DFT results

According to r²SCAN, Re on Hf's site in monoclinic HfO2 in P21/c (charge +3) has a mean Bader charge per atom for 5 Hf atoms lying 3.5 Å from the defect center of 2.66 e, a Bader atomic charge at a single O site (distance to defect centre: 3.6 Å) of -1.28 e, a Bader atomic charge at a single Hf site (distance to defect centre: 3.6 Å) of 2.66 e, a Bader atomic charge at a single Hf site (distance to defect centre: 4.0 Å) of 2.67 e and a Bader atomic charge at a single O site (distance to defect centre: 4.4 Å) of -1.34 e. According to LAK on r2SCAN geometries, an O atom (bonded to 1 In and 3 Zn; 3.15 Å from the defect) at an O vacancy holding one H (charge +1; as H on metal; the missing O was bonded to 4 Zn; nearest metals Zn at 1.9 Å, Zn at 2.0 Å, Zn at 2.0 Å, Zn at 3.0 Å and Zn at 3.5 Å) in amorphous In-Zn oxide (In:Zn = 1:3) (remark: such values missed their lab check; a learned potential made the glass) has a C_Q (e²qQ/h) of ¹⁷O of 2.03 MHz. At the r2SCAN ΔSCF on r2SCAN+rVV10 geometries level, a surface O atom (bonded to H and 2 Pt; 0.5 Å above the adsorbate-free surface's top heavy atom) beside the adsorbed product of the step RuCp2 → C10H9Ru* + H* (RuCp2 dissociates at a C-H bond of a ring) on Pt(111)-(2×2) with 0.25 ML of O in fcc sites (coverage 0.94 per nm²) (remark: its lab check passed, but had no case like this; the program warned about the relaxation's electronic state; the product may have lower forms) shows a binding energy of the O 1s photoemission line (zero at the Fermi level, calibrated using one measured line) of 530.11 eV. According to optB88-vdW on rev-vdW-DF2 geometries, an ordered monolayer of the carboxylic acid C9H18O2 (R-COOH → RCOO* + ½ H2, R = octyl) on bare TiC(100) (remark: not checked against measurements; a small difference, which magnifies errors) has a differential reaction energy per molecule from 3.57 to 4.29 molecules/nm² (negative = favorable) of -2.1 eV and a differential reaction energy per molecule from 4.29 to 5.36 molecules/nm² (negative = favorable) of -1.7 eV. At the PBEsol level, the band of the umbrella of CH3 bonded to Si (one mode per cell) at the reacting site before the step F* + SiMe3* → SiMe3F (earlier: SiMe3F dissociates at its bond to F) on clean Mo(110) surface (1.1 nm² cell) (remark: such values missed their lab check in r2SCAN+rVV10) shows an ω$_{harm}$ of 1179 cm^-1. According to DD-PBE0 on HSE06 geometries, In$_\text{Ga}$-Cd$_\text{Ga}$ in α-GaN (charge +1, spin 1, about C1 symmetry, nucleus: N with 3 Ga at 1.94 to 1.96 Å and 1 Cd at 2.19 Å, with the most spin) has a ¹⁴N Fermi contact hyperfine constant of 6.47 MHz, a ¹⁴N anisotropic hyperfine constant b (A∥ = a + 2b) of 8.82 MHz, a quadrupolar coupling constant C$_Q$ for nitrogen-14 of 2.17 MHz and a net spin within the atom's Voronoi cell of 0.390 electrons. At the r2SCAN on HSE06 geometries level, W$_\text{Ga}$ in ZB GaAs (charge 0, spin 1/2, about D2d symmetry, nucleus: As with 1 W at 2.45 Å and 3 Ga at 2.47 Å, 2.45 Å from the atom with the most spin, mean of 4 alike) (remark: the ground state is unsure) shows a quadrupole coupling constant e²qQ/h of ⁷⁵As of -70.6 MHz and a net spin within the atom's Voronoi cell of 0.001 electrons. At the r²SCAN level, an excess oxygen atom in a-W$_{39}$Si$_{23}$N$_{38}$ (in one cell, at the highest saddle of the easiest endless path, with nearby atoms Si 1.78, Si 1.89, W 2.44 Å away) (remark: a learned potential made the glass; no mode is imaginary here, as the unstable one also moves the host) shows an O vib. freq. (lowest of 3, fixed host) of 310 cm^-1, a vibrational wavenumber of O in the frozen host (intermediate of three modes) of 394 cm^-1 and a highest of the three O vibrational frequencies with host atoms fixed of 544 cm^-1. At the PBEsol level, AlN in the NaCl (B1) structure containing 16.7% beryllium and 16.7% titanium on the metal sites (stress-free, one quasi-random Al32Be8Ti8N48 cell) (remark: not checked against measurements) shows a unit-cell edge length a of 4.058 Å. At the HSE06 on r2SCAN+rVV10 geometries level, AlN:Mg,Zr (8.33 and 8.33 cat%, respectively), layered hexagonal structure with the layers fixed flat (clamped to the wurtzite phase's (0001) plane at -3% biaxial strain, one quasi-random Al40Mg4Zr4N48 cell) (remark: not checked against measurements) shows a total energy difference with respect to the wurtzite-phase film of 547.5 meV per formula unit. At the HSE06 on r2SCAN geometries level, an O atom (bonded to 3 Ga at 1.84 to 1.90 Å) in amorphous In-Ga-Zn oxide (In:Ga:Zn = 1:4:1) (defect-free, quenched sample 3) (remark: such values missed their lab check; a learned potential made the glass; the sign means little, as η is near 1) shows a C_Q (e²qQ/h) of ¹⁷O of 5.12 MHz. According to rev-vdW-DF2, the band of the bend of SiH bonded to three Si (2 modes per cell) beside the reacting site before the step SiH2Cl2(g) → SiH2Cl* + Cl* (at two neighbouring top atoms (bare Si and bare Si)) on otherwise H-covered Si(111) (1.2 nm² cell) has an intensity-weighted average harmonic wavenumber of 603 cm^-1. At the r2SCAN with HSE06 band edges level, Ca$_\text{Mg}$ in ordered Mg$_{0.25}$Zn$_{0.75}$Se in #215 (an ordered alloy, in the growth that favours it most, with chemical potentials relative to the elements of -2.92 eV for Ca and -1.24 eV for Mg) (remark: the defect may not keep this charge in a larger cell; not checked against measurements) shows a defect formation energy at the valence band maximum (q = +1) of 1.62 eV. According to r2SCAN+rVV10, a shorted thin-film capacitor of wurtzite-structured Ga$_{0.67}$Sc$_{0.33}$N(0001) with Ru-terminated RuAl(001) as top and bottom electrodes (8 cation planes thick, ordered alloy with zigzag chains of the rarer cation, CsCl-type RuAl strained to fit the film, single domain, at the interface that the polarization points away from) (remark: not checked against measurements; an interface reacted) has a N$_{contacts}$/A for Sc(film)–Ru(electrode) of 12.9 per nm², a length of the shortest contact between scandium in the film and ruthenium in the electrode of 2.72 Å and an interatomic distance averaged over Sc(film)···Ru(electrode) contacts of 3.17 Å. At the HSE06 ΔSCF on r2SCAN+rVV10 geometries level, a surface Si atom (bonded to 3 N, and to F of the adsorbate; 0.2 Å below the adsorbate-free surface's top heavy atom; Si-N 1.72 to 1.75 Å, Si-adsorbate F 1.58 Å) beside reacted octafluorocyclobutane (split into C4F5 (on N and Si) and 3 × F (on Si)) on β-Si$_3$N$_4$ (0001) surface without adsorbates (coverage 0.67 per nm²) (remark: its lab check passed, but had no case like this; the surface is metastable, as it has a lower form; other products may be lower) shows a Si 2p3/2 core-level binding energy (CLBE, from the surface's pre-adsorption vacuum level, aligned to one measured peak) of 108.05 eV and a silicon 2p3/2 core-electron binding energy shift (ΔCEBE) from the same level in the substrate of 1.24 eV. At the r²SCAN level, an O atom (bonded to 3 In and 1 Zn; 2.64 Å from the defect) at an O vacancy holding one H (charge +1; as H on metal; the missing O was bonded to 3 In and 1 Zn; nearest metals In at 1.8 Å, In at 2.0 Å, Zn at 2.2 Å, In at 2.4 Å and In at 3.4 Å) in a-In-Zn-O (cation ratio In:Zn = 5:1) (remark: not checked against measurements; a learned potential made the glass; includes a lasting rearrangement of the glass; without the cell's charged background, about 0.2 eV higher per unit of positive charge; with the core hole its sign may differ) shows an initial-state O 1s binding energy relative to the average for oxygen in the defect-free film of 0.21 eV and an O 1s BE shift (initial state only, same atom, defective minus pristine) of 0.11 eV. According to r2SCAN on HSE06 geometries, vanadium (V, which isn't a vacancy) on Sn's site in rutile SnO2 in P42/mnm (charge 0, spin 1/2, about D2h symmetry) has a combined contribution of all oxygen atoms to the net spin magnetisation of -0.04 electrons, a combined contribution of all tin atoms to the net spin magnetisation of 0.04 electrons and a combined contribution of all vanadium atoms to the net spin magnetisation of 1.01 electrons. According to optB88-vdW//rev-vdW-DF2, dissociation of adsorbed Si$_3$H$_8$ into SiH$_3$SiHSiH$_3$* and H* on Si-terminated NbSi$_2$(10-12) bearing 7.8 CH$_3$O per nm² (1.53 nm² cell) (remark: the same calculation in rev-vdW-DF2 missed its lab check on clean surfaces' barriers; the surface itself rearranges; the barrier may be too low, as DFT didn't follow the whole path) has an E$_a$,app (from the gas-phase reactant) of 1.42 eV. According to r²SCAN, a Si vacancy with added 3 H near the interface of pseudomorphic Si0.75Ge0.25 on Si(001) (3.4 Å into the Si0.75Ge0.25 from interface 1) (remark: one site in one model; not checked against measurements) has an E$_{bind}$(3 H) referenced to free atoms, positive for binding, q = +1 for both initial and final states of 8.97 eV, an E$_b$ relative to 3 isolated H atoms (E$_b$ > 0 if bound), E$_F$ at midgap of Si$_{0.75}$Ge$_{0.25}$ of 8.65 eV and an E$_b$ relative to 3 isolated H atoms (E$_b$ > 0 if bound), E$_F$ at the conduction band minimum of Si$_{0.75}$Ge$_{0.25}$ of 8.18 eV. According to TASK, O-deficient site (V_O) with added F close to the a-La$_2$O$_3$/a-SiO$_2$ interface (0.5 Å into the amorphous La2O3 from interface 1) (remark: one site in one model; shallow levels aren't counted; includes a wider rearrangement of the stack) has a preferred charge state for a Fermi level at the valence band top of amorphous La$_2$O$_3$ of 1 e and a stable charge state with the Fermi level at the conduction band minimum of a-La$_2$O$_3$ of -1 e. At the BEEF-vdW + harmonic transition-state theory on rescaled rev-vdW-DF2 geometries and vibrations level, outward diffusion of B on Si-terminated RhSi (011) (MnP type) (axes b < a < c, 1.3 B atoms/nm², from its most stable site 2.15 to 4.3 Å deep to that up to 2.15 Å deep) (remark: not checked against measurements) shows a decadic logarithm of the 200 °C rate coefficient in s⁻¹ of 1.0, a decadic logarithm of the 300 °C rate coefficient in s⁻¹ of 3.1 and a decadic logarithm of the 400 °C rate coefficient in s⁻¹ of 4.5. At the r²SCAN level, mode I cleavage on (100) in BeSe in #216 (cut between atomic planes 1.29 Å apart, with Se outermost on one side and Be on the other) (remark: may depend on the slab's thickness) shows an unrelaxed cleavage energy at full separation of 5.146 J/m^2. At the r²SCAN level, an O atom (bonded to 1 In and 2 Ga; 2.73 Å from the defect) at an O vacancy (charge +2; the missing O was bonded to 2 In, 1 Ga and 1 Zn; nearest metals Zn at 2.0 Å, Ga at 2.5 Å, In at 2.6 Å, In at 2.7 Å and Ga at 2.8 Å) in amorphous oxide with a metal composition of In:Ga:Zn = 2:1:2 (remark: not checked against measurements; a learned potential made the glass; without the cell's charged background, about 0.2 eV higher per unit of positive charge; with the core hole its sign may differ) shows an initial-state O 1s binding energy relative to the average for oxygen in the defect-free film of 0.48 eV and an O 1s BE shift (initial state only, same atom, defective minus pristine) of 0.41 eV. At the r²SCAN level, vacancy-assisted yttrium migration in Ni$_3$Si in #221 (on Ni's site, paired with a vacancy of Ni) (remark: not checked against measurements) shows a solute–vacancy binding energy (positive = attractive) of 1.54 eV.